We ran LDA on Rb2Ca2SbBi in P4mm (-1.5% uniaxial strain along [100]) and found that its E_strain is 0.974 meV atom⁻¹ and its uniaxial stress (tension positive) is -0.502 GPa.
We ran HSE06 on Rb2AsPS4 in P1 and found that its average volume per atom is 32.5 Å³ per atom.
When KTl2InBr4 in P2/m (ε_biax = -0.8% in the (100) plane) is calculated with r2SCAN, the lowest zone-centre optic mode frequency (negative when imaginary) is 14.36 1/cm, the one-third of the trace of the high-frequency dielectric tensor is 4.212 and the directionally averaged long-wavelength refractive index is 2.052.
We ran PBEsol+DMFT on spinel ZnV2O4 (remark: not the ground state) and found that its largest long-lived d-shell local moment in the paramagnetic state is 1.914 Bohr magnetons and its instantaneous d-shell moment (maximum over sites) is 2.134 Bohr magnetons.
We ran AM05 on NbVN2 in Pmc21 and found that its average volume per atom is 9.6 Å³ per atom.
When AgSnF6 in P-1 is calculated with LDA (remark: doubtful), the electronic DOS in a window of about ±0.2 eV centered on the Fermi energy is 1.146 states/eV per atom.
When Ga2SSe2 in Cm is calculated with LAK, the calculated energy band gap is 1.42 eV.
We ran SCAN on MnZn2CoSe4 in P-42m and found that its largest local spin magnetic moment μ_spin is 4.269 Bohr magnetons.
When BiAsO4 in I41/a is calculated with GW (G0W0 from PBE), the calculated minimum vertical band gap is 4.381 eV.
We ran r2SCAN on MgZn3S2Te2 in R3m and found that its ρ is 4.491 g/cm³, its average nearest-neighbour interatomic distance is 2.458 Å, its a is 4.109 Å, its c is 40.95 Å and its Mg-site bond length averaged over the 4 nearest neighbours is 2.706 Å.
We ran LDA on ordered Ge0.9Si0.1 in I-4 and found that its average volume per atom is 21.6 Å³ per atom.
When Mg3AgAl3Ge2 in P-62m is calculated with optB88-vdW, the calculated energy band gap is 0.00 eV.